Calculated properties

Sr<sub>2</sub>AlBiO<sub>6</sub> [No. 123], in the Sr<sub>2</sub>ScBiO<sub>6</sub> lattice | DFT (PBE) (remark: doubtful) | density of states within about 0.2 eV of the Fermi level 0.346 states/eV per atom
HfN [No. 187] | r2SCAN meta-GGA | density of states within about 0.2 eV of the Fermi level 0.790 states/eV per atom | mean Fermi velocity 3.328 10⁵ m/s
MgNi<sub>2</sub>Sn [No. 225] | DFT (PBE) | density of states within about 0.2 eV of the Fermi level 0.514 states/eV per atom | mean Fermi velocity 6.397 10⁵ m/s
RbN2 [I4/mmm], on the lattice of CsN2 | PBEsol+D3(BJ) | density of states within about 0.2 eV of the Fermi level 0.757 states/eV per atom | mean Fermi velocity 2.941 10⁵ m/s
W2AlN3 [Immm], at 4 GPa | DFT (PBE) | density of states within about 0.2 eV of the Fermi level 0.255 states/eV per atom
ordered GeS<sub>0.5</sub>Se<sub>1.5</sub> [No. 156], in the Ti<sub>2</sub>SSe<sub>3</sub> lattice | DFT-LDA | density of states within about 0.2 eV of the Fermi level 0.282 states/eV per atom
PbSb [P4/mmm] | DFT (PBE) (remark: doubtful) | density of states within about 0.2 eV of the Fermi level 0.637 states/eV per atom | mean Fermi velocity 11.00 10⁵ m/s
SrAg<sub>2</sub>Si<sub>2</sub> [No. 139], biaxial ε<sub>∥</sub> = +2%, (001) plane | DFT (PBEsol) | density of states within about 0.2 eV of the Fermi level 0.314 states/eV per atom | mean in-plane stress, positive in tension 2.276 GPa